VCoSi contact on Ge (110) by DFT (r2SCAN) => interfacial energy 1.82 J/m²
W contact on InAlP2 (110) by DFT (r2SCAN) => interfacial energy 1.61 J/m²